| formula | case | method | remark | base-10 logarithm of the equilibrium fractional coverage of the intact adsorbate at 250 °C, without reactions |
|---|---|---|---|---|
| amorphous HfO2 with 6.7 OH per nm² | trichloro(cyclopentadienyl)hafnium adsorbed on a full inhibitor layer of bis(dimethylamino)dimethylsilane (bound by SiMe2(NMe2)2 + H* → SiC4H12N* + C2H7N; 1.7 per nm²), less one molecule per cell,, 1.19 nm² cell, gas at 10 Pa | transition-state theory on optB88-vdW//r²SCAN+rVV10 | not checked against measurements; one patch of a glass that a learned potential made; with estimated vibrations | -3.8 |